{"compound": "cubic SiF4", "space_group": "I-43m", "method": "r2SCAN+rVV10", "solid's zero-point energy above the free molecule's [kJ/mol]": 2.6, "entropy of sublimation at 150 K and 1 bar [J/(K mol)]": 165}